Computed values

Within HSE, an O vacancy with added N near the interface of amorphous SiO2 on amorphous InGaZnO4 (1.3 Å into the amorphous InGaZnO4 from interface 1) (remark: one site in one model; the passivant doesn't stay bonded at the defect) is found to have a net spin moment (charge state +3) of 2 μB, a length of the N atom's shortest bond, to O (charge state +3) of 1.283 Å, an intrinsic atomic orbital (IAO) charge of the N atom (charge state +3) of 0.00 e and a largest Hirshfeld spin of one atom, on N (charge state +3) of 1.38 μB.
Within HSE, V_O with 2 N substituting for 2 adjacent O, near the amorphous Al₂O₃/amorphous InGa₃Zn₂O₈ interface (0.3 Å into the amorphous InGa3Zn2O8 from interface 1) (remark: one site in one model) is found to have a net spin moment (charge state -2) of 0.00 μB.
Within HSE, interstitial H near the interface of amorphous HfO2 on amorphous In2O3 (6.8 Å into the amorphous In2O3 from interface 2, bonded to 1 O at charge +1, bonded to 2 In at charge -1) (remark: one site in one model) is found to have a net spin moment (charge state 0) of 1 μB, an intrinsic atomic orbital (IAO) charge of the H atom (charge state 0) of 0.07 e and a largest Hirshfeld spin of one atom, on H (charge state 0) of 0.44 μB.
Within HSE, C on Si's site near the interface of SiO2 on 4H-SiC(1-100) (2.0 Å into the 4H-SiC from interface 1, at a site bonded to 4 C) (remark: one site in one model) is found to have a net spin moment (charge state -2) of 0.00 μB, a length of the C atom's shortest bond, to C (charge state -2) of 1.587 Å and an intrinsic atomic orbital (IAO) charge of the C atom (charge state -2) of -0.26 e.